Simulation summary

ωB97X-D3(BJ) gives the product complex of the gas-phase protolysis Ru(C2H5)Cp(CO)2 + HBr → Ru(C2H5)Br(CO)2 + CpH (singlet) a d(H–C) for the bond formed by the reaction of 1.10 Å and a MBO of the H–C bond that forms in the reaction of 0.92. DFT (PBEsol) gives tetragonal (P42/nmc) HfO2 with Si on 6.25% of the cation sites and Sn on 6.25% of the cation sites (stress-free, one quasi-random Hf28Si2Sn2O64 cell) (remark: the same calculation in r2SCAN+rVV10 missed its lab check; the polar phase is strongly distorted; the tetragonal cell is distorted, and is tetragonal only on average) a total energy relative to the ferroelectric orthorhombic phase (Pca21) of -29.6 meV per formula unit. r²SCAN with half a core hole gives an O atom (neighbours In at 2.03 Å (which has 5 O), In at 2.06 Å (6 O), In at 2.12 Å (6 O)) in amorphous In2O3 (defect-free, quenched sample 6, 1 eV broadening, energy scale calibrated to ZnO's measured peak) (remark: such values missed their lab check; a learned potential made the glass) an O K-edge absorption onset at a cross section of 0.25 Mb of 530.90 eV, an intensity-weighted mean energy of the O K-edge absorption (528–548 eV) of 538.53 eV, a position of the 1st of 4 absorption peaks at the O K edge of 535.1 eV, an O K-edge NEXAFS peak energy (2nd peak out of 4) of 536.9 eV, an energy of the 3rd of 4 peaks in the O K-edge XAS spectrum of 539.1 eV and an energy of the 4th of 4 peaks in the oxygen K-edge X-ray absorption spectrum of 540.8 eV. r²SCAN+rVV10 gives the ligand transfer F* + B(CH3)3 → CH3* + BF(CH3)2, which hands CH3 to a top Mg atom (originally bonded to 5 F) on MgF2(110) (1.58 nm² cell) (remark: the product has a lower form) a ΔZPE of reaction (separated reactants → separated products) of -0.05 eV. ωB97M-V/SMD//B3LYP-D4 predicts that intermediate IM2 in the Al-N bond-breaking reaction of HF₂⁻(aq) with the AlN model cluster Al(OH)F(H₂O)-NHAl(OH)₂(H₂O) (3 further explicit waters, etchant at 1 mol/L, a path on which the metal first binds the new group; at this point: with the bond whole and a new group other than water on the metal) has a WBI of the Al–N bond to the leaving group of 0.38, a charge of the central Al in Knizia's intrinsic atomic orbital scheme of 1.49 e and a leaving N atom charge (IAO) of -1.05 e. r2SCAN meta-GGA gives a Zn atom (bonded to 3 O; to 4 O without the defect; 1.77 Å from the defect) at an O vacancy (charge 0; the missing O was bonded to 2 Ga and 1 Zn; nearest metals Ga at 1.5 Å, Zn at 1.8 Å, In at 2.5 Å, Ga at 3.0 Å and Zn at 3.2 Å) in amorphous In-Ga-Zn oxide (In:Ga:Zn = 2:3:1) (remark: not checked against measurements; a learned potential made the glass; with the core hole its sign may differ) an initial-state Zn 1s core-level binding energy shift relative to the Zn average in the defect-free film of 0.35 eV and a Zn 1s binding energy shift in the initial-state approximation, relative to the same atom without the defect of 0.34 eV. r2SCAN meta-GGA predicts that a nearest-neighbor As_Ge–In_Ge pair in alpha-Ge (at the measured lattice, charge 0, atom: Ge with 3 Ge at 2.42 to 2.43 Å and 1 In at 2.55 Å, 2.6 Å from the defect) has a net Bader charge on Ge in the ground state of -0.13 e and a Δq_Bader(Ge) relative to the pristine bulk of -0.13 e. r2SCAN meta-GGA gives La_Hf in zircon-type HfSiO₄ (net spin 1 μB at charge 0 and 0 μB at charge -1) (remark: less sure for a partly filled level) a configuration-coordinate difference ΔQ between the q = 0 and q = -1 equilibrium geometries of 0.54 amu^½ Å and a peak atomic displacement for the 0/-1 charge-state pair of 0.01 Å. RPBE//r²SCAN+rVV10 predicts that the etch step F2(g) → F (on a further Ge) + F (on its neighbour Ge and a further Ge), with the surface's Ge-Ge parted (the first reaction of F2 near the Si-Ge back bond of (*Ge)2SiF2; once the site has reacted with 1 F2) on Si₀.₅Ge₀.₅(100)-(2×1), with one F on each dimer atom (near the site: one Ge atom starts bonded to Si at 2.37, Ge at 2.43, Ge at 2.44, Ge at 2.44 Å, 1.22 nm² cell) (remark: r2SCAN+rVV10 missed its lab check on barriers; another bond may react more easily; one random arrangement of the alloy) has an intrinsic activation energy (relative to the adsorbed reactant) of 0.10 eV, an ETS − E_separated reactants of 0.28 eV, a reverse activation energy of 4.07 eV and an effective activation energy Ea,eff (largest uphill climb from any state to a later one) of 0.28 eV. PBE0-D3(BJ)/SMD//B3LYP-D4 predicts that the wet-etch step in which aqueous NH₂O⁻ breaks the Si-H bond of SiGe (modeled as the cluster Si(GeH₃)₃-H) (3 further explicit waters, etchant at 1 mol/L, an alternative to the lowest path found, associative path) (remark: this method missed its lab check; the vibrations don't confirm a saddle) has a Gibbs free energy barrier at 25 °C (largest rise from the reactants or any preceding minimum) of 78.5 kJ/mol. r²SCAN+rVV10 gives the band of the bend of OH bonded to Si (the lower in wavenumber of 2 such; one mode per cell) at the reacting site after the step O-H* + SiMe2(NMe2)2 → O-SiMe2(NMe2)* + HNMe2 on α-cristobalite SiO2(101) with 4.9 single silanols per nm² (1.6 nm² cell) (remark: not checked against measurements; the product may have lower forms) a surface-normal component of the infrared intensity per cell of 5.6 km/mol. ωB97X-D3(BJ) predicts that the product complex of the gas-phase ligand exchange Pt(CH3)2(cod) + Al(C2H5)3 → Pt(C2H5)(CH3)(cod) + Al(C2H5)2(CH3) (singlet; cod: 1,5-cyclooctadiene) has a length of the Pt–C bond that is cleaved in the reaction of 3.76 Å, a bond order (Mayer) of the Pt–C bond broken on going from reactants to products of 0.00, a length of the Al–C bond that is cleaved in the reaction of 3.15 Å, a bond order (Mayer) of the Al–C bond broken on going from reactants to products of 0.08, a d(Pt–C) for the bond formed by the reaction of 2.06 Å and a MBO of the Pt–C bond that forms in the reaction of 0.90.